DFT results

When the (11-20) surface of NiAs-type CoSb (space group P6_3/mmc) (film thickness 3.8 Å) is calculated with GGA-PBEsol, the surface formation energy is 1.19 J/m2.

When a sheet of Mo2ReSe6 (space group Cm) (1 layer) is calculated with r2SCAN+D3(BJ), the electronic DOS in a window of about ±0.2 eV centered on the Fermi energy is 0.439 states/eV per atom.

We ran r²SCAN on the (100) surface of Y3Ni2Si2 (space group Immm) (4.0 Å film) and found that its surface formation energy is 1.53 J/m2.

We ran r2SCAN+D3(BJ) on a neutral vacant Mg site (VMg) in tetragonal CdMgO4Zn2 (space group P-42m) (32-site supercell) and found that its net spin magnetisation per cell is 1.998 μB and its largest single-site spin moment (m_max) is 0.300 μB.

When the (100) surface of tetragonal AuCuInPt (space group I-4m2) (film thickness 8.0 Å) is calculated with GGA-PBEsol, the surface formation energy is 1.41 J/m2.

When rhombohedral Ir2PdY4 (space group R-3m) is calculated with r2SCAN+D3(BJ)-ATM, the electronic DOS in a window of about ±0.2 eV centered on the Fermi energy is 0.475 states/eV per atom.

We ran AK13 on a neutral native Rb interstitial (Rb_i) in orthorhombic Hg2InRbTe4 (space group I222) (32-site supercell) and found that its calculated largest energy gap near the Fermi level is 1.773 eV and its calculated E_LUMO − E_HOMO is 0.000 eV.

We ran r²SCAN on the (100) surface of orthorhombic FrGaP (space group Immm) (film thickness 7.7 Å) and found that its electron affinity (EA) is 2.32 eV.